Calculated properties

Formula  Space group  Theory  Result
orthorhombic NiRh3Ge  Cmcm, No. 63  DFT (r2SCAN)  electrons per atom (filled shells, Ni 3d) 8.7; band centre from the Fermi level (filled shells, Ni 3d) -2.16 eV; electrons per atom (filled shells, Rh 4d) 8.3; band centre from the Fermi level (filled shells, Rh 4d) -2.81 eV; electrons per atom (filled shells, Ge 4s) 1.4; band centre from the Fermi level (filled shells, Ge 4s) -9.94 eV
monoclinic LaMg3Ru  P21/m, No. 11  DFT (r2SCAN)  nearest neighbours (La–Ru) 2.39 Å; nearest neighbours (Mg–Ru) 2.77 Å
orthorhombic Y3Zn4Si4  Immm, No. 71  DFT (r2SCAN)  elastic constant (C44) 62.9 GPa; elastic constant (C55) 67.4 GPa; elastic constant (C66) 61.4 GPa
tetragonal Y2RuZn  P4/mmm, No. 123  DFT (r2SCAN)  wavelength (dip in reflectance) 400 nm; reflectance (dip in reflectance) 38 %